CdN3O6Tl (R3, No. 146)
functional: DFT (r2SCAN)
net magnetic moment: 0.0 μB/atom